Simulation summary

Formula & Symmetry & Theory & Calculated band gap [eV] \\
\hline
Mg2Ge3O8 & P63mc & HSE & 4.84 \\